Calculated properties

With HISS, we obtain for the (010) surface plane of Bi3AsS3 (space group P2_1/m, #11) (8.2 Å slab) an electron affinity (EA) of 4.36 eV.
With HSE06, we obtain for the (110) surface plane of Cd2ZnSe3 (space group Cmc2_1, #36) (12.3 Å slab) an electron affinity (EA) of 4.00 eV.
Calculations on a (10-10) thin film of CdO (thickness ~13 Å, S replacing the outermost O atoms) with HSEsol yield an electron affinity (EA) of 5.86 eV.
With SG4, we obtain for the (11-20) surface of Li2YO6I (space group R-3) (5.1 Å film) an electron affinity (EA) of 4.57 eV.
Calculations on the (110) surface plane of TlInF3 (space group C2/m, #12) (12.5 Å slab) with vdW-DF3-opt1 yield an electron affinity (EA) of 3.76 eV.
With PBEsol, we obtain for the (11-20) surface plane of ScInSe2 (space group R-3m, #166) (3.9 Å slab) an electron affinity (EA) of 3.71 eV.
With r2SCAN+rVV10, we obtain for the (10-10) surface plane of Pb2SnS2Se (space group P-3m1, #164) (10.9 Å slab) an electron affinity (EA) of 3.97 eV.
With LDA, we obtain for an isolated sheet of Sn4Ge4Se5Te3 (space group Pm, #6) (2L) (remark: doubtful) an electron affinity (EA) of 4.03 eV.
With r2SCAN+rVV10, we obtain for the (100) surface of KNa2VO4 (space group I-42m) (5.7 Å film) an electron affinity (EA) of 2.16 eV.
Calculations on the (11-20) surface plane of SrCuP (space group P-6m2, #187) (14.1 Å slab) with r2SCAN yield an electron affinity (EA) of 2.93 eV.
With PBEsol, we obtain for the (010) surface plane of InBNP (space group Cm, #8) (4.5 Å slab) an electron affinity (EA) of 4.45 eV.
Calculations on the (001) surface plane of Ca2FeN2 (space group C2/m, #12) (11.2 Å slab) with PBEsol (remark: not the ground state) yield an electron affinity (EA) of 1.67 eV.
With HSE06+D3, we obtain for an isolated sheet of ZnB2C8N8 (space group P-3m1, #164) (1-layer-thick film) an electron affinity (EA) of 3.92 eV.
Calculations on the (11-20) surface plane of Ga4AlN2P3 (space group R3m, #160) (7.2 Å slab) with PBEsol yield an electron affinity (EA) of 4.32 eV.
Calculations on an isolated sheet of CaOCl (space group C2/m, #12) (2L) with vdW-DF-C09 yield an electron affinity (EA) of 4.76 eV.
With HISS, we obtain for the (11-20) surface plane of NaGeP (space group P6_3mc, #186) (10.9 Å slab) an electron affinity (EA) of 2.98 eV.
Calculations on the (010) surface plane of MgCdZnTe3 (space group Imm2, #44) (8.9 Å slab) with r2SCAN+rVV10 yield an electron affinity (EA) of 3.41 eV.
Calculations on the (010) surface plane of orthorhombic BeSiN2 (space group Pna2_1, #33) (5.7 Å slab) with rSCAN yield an electron affinity (EA) of 2.31 eV.
Calculations on the (001) surface plane of Cs3AuGe4 (space group Pmmn, #59) (12.2 Å slab) with vdW-DF3-opt1 yield an electron affinity (EA) of 2.47 eV.
Calculations on the (100) surface plane of GaAl4As4Sb (space group I-4m2, #119) (4.1 Å slab) with SCAN+rVV10 yield an electron affinity (EA) of 3.67 eV.
With HSE06, we obtain for the (11-20) surface plane of CeTi2O6 (space group P-31m, #162) (5.1 Å slab) an electron affinity (EA) of 4.35 eV.
With HISS, we obtain for the (010) surface plane of ordered Cs0.5K0.5C (space group Pnma, #62) (8.8 Å slab) an electron affinity (EA) of 0.69 eV.
With vdW-DF3-opt2, we obtain for a sheet of Ge2ZrF8 (space group C2/m) (3 layers) an electron affinity (EA) of 2.81 eV.
Calculations on a sheet of Hf2PtS3Se3 (space group Cm) (2 layers) with MS1 (remark: doubtful) yield an electron affinity (EA) of 4.74 eV.
Calculations on tellurium on the sulfur site (next to 2 Sn and 1 Ti) in a sheet of TiSn3S2Se6 (with 25% tellurium) with HSE06 (remark: doubtful) yield an electron affinity (EA) of 5.58 eV.
Calculations on the (110) surface plane of Ra2CaWO6 (space group Fm-3m, #225) (6.0 Å slab) with PBEsol yield an electron affinity (EA) of 2.35 eV.
Calculations on the (010) surface plane of FeBi2SnO6 (space group P2_1/c, #14) (6.0 Å slab) with r2SCAN yield an electron affinity (EA) of 3.36 eV.
Calculations on tellurium on the sulfur site in a sheet of HfS2 (1/24 substitution) with HISS yield an electron affinity (EA) of 4.91 eV.
With EV93, we obtain for a sheet of Pd2SeS3 (space group Pc) (2 layers) an electron affinity (EA) of 4.14 eV.
Calculations on the (100) surface plane of GaAl2P2Sb (space group I-4m2, #119) (4.0 Å slab) with r2SCAN yield an electron affinity (EA) of 3.50 eV.
With rev-vdW-DF2, we obtain for an isolated sheet of Sn4PtS10 (space group C2/m, #12) (2L) an electron affinity (EA) of 5.22 eV.
With HISS, we obtain for the (001) surface plane of Zn2WO4 (space group C2/c, #15) (4.3 Å slab) (remark: doubtful: the cells may differ in a second way, such as a distortion that only some of them made, so their differences needn't come from the stated change) an electron affinity (EA) of 3.76 eV.